Simulation summary

According to optB88-vdW//r²SCAN+rVV10, the reaction O-H* + HfCp2Cl2 → O-Hf(C5H5)2Cl* + HCl (HfCp2Cl2 = dichlorobis(cyclopentadienyl)hafnium) at a full inhibitor layer of (dimethylamino)trimethylsilane (bound by SiMe3(NMe2) + H* → SiC3H9* + C2H7N; 2.8 per nm²), less one molecule per cell, on amorphous SiO2 surface with an OH density of 4.1 nm⁻² (simulation cell cross-section 1.45 nm²) (remark: not checked against measurements; one patch of a glass that a learned potential made; the slab has a lower form) has an apparent barrier (transition state vs. separated reactants) of 0.42 eV, an activation barrier from the adsorbed state of 1.54 eV, a transition-state energy difference between the inhibited and uninhibited surfaces (inhibited − uninhibited, each at its best site) of 0.96 eV, a ΔE, separated reactants → adsorbed products of 0.33 eV and a net reaction energy with reactants and products at infinite separation of 0.74 eV. According to HSE06-D3(BJ)//r²SCAN+rVV10, the reaction N-H* + Hf(OtBu)4 → N-Hf(OtBu)3* + tBuOH (Hf(OtBu)4 = tetrakis(tert-butoxo)hafnium) at a full inhibitor layer of acetic acid (bound by AcOH + NH2* → C2H3O2* + NH3; 4.3 per nm²), less one molecule per cell, on a-Si3N4 surface bearing 4.3 NH2 groups and 4.3 NH groups per nm² (simulation cell cross-section 1.16 nm²) (remark: not checked against measurements; its edge-sharing tetrahedra may be unusually reactive; one patch of a glass that a learned potential made; the slab has a lower form) has an apparent barrier (transition state vs. separated reactants) of 1.08 eV, a transition-state energy difference between the inhibited and uninhibited surfaces (inhibited − uninhibited, each at its best site) of 2.10 eV, a ΔE, separated reactants → adsorbed products of 0.97 eV and a net reaction energy with reactants and products at infinite separation of 0.62 eV. According to rev-vdW-DF2//r²SCAN+rVV10, the reaction Ti(NMe2)4 → C8H23N4Ti* + H* (by C-H scission; Ti(NMe2)4 = tetrakis(dimethylamido)titanium) at a full inhibitor layer of acetylacetone (enol) (bound by Hacac → C5H7O2* + ½ H2; 2.5 per nm²), less one molecule per cell, on bare Ru(0001) (1.57 nm² cell) (remark: not checked against measurements) has an apparent barrier (transition state vs. separated reactants) of -0.28 eV, an activation barrier from the adsorbed state of 0.49 eV, a transition-state energy difference between the inhibited and uninhibited surfaces (inhibited − uninhibited, each at its best site) of 2.37 eV and a ΔE, separated reactants → adsorbed products of -0.77 eV. According to optB88-vdW//r²SCAN+rVV10, the reaction SiH3(NiPr2) → SiH2(NiPr2)* + H* (SiH3(NiPr2) = (diisopropylamino)silane) at a full inhibitor layer of butanethiol (bound by BuSH → C4H9* + S* + ½ H2; 2.7 per nm²), less one molecule per cell, on bare W(110) surface (simulation cell cross-section 1.48 nm²) (remark: not checked against measurements; from a constrained structure, not a true saddle) has an apparent barrier (transition state vs. separated reactants) of -2.61 eV and an activation barrier from the adsorbed state of 0.10 eV. At the HSE06-D3(BJ)//r²SCAN+rVV10 level, the reaction [C2H2N3]* + Mo(CO)6 → [C2H2N3]Mo(CO)5* + CO at a full inhibitor layer of 1,2,4-triazole (bound by triazole + OH* → C2H2N3* + H2O; 2.7 per nm²), less one molecule per cell, on amorphous Al2O3 surface with an OH density of 7.2 nm⁻² (simulation cell cross-section 1.11 nm²) (remark: not checked against measurements; an unconfirmed saddle; one patch of a glass that a learned potential made; the slab has a lower form) shows an apparent barrier (transition state vs. separated reactants) of 0.81 eV and an activation barrier from the adsorbed state of 1.48 eV.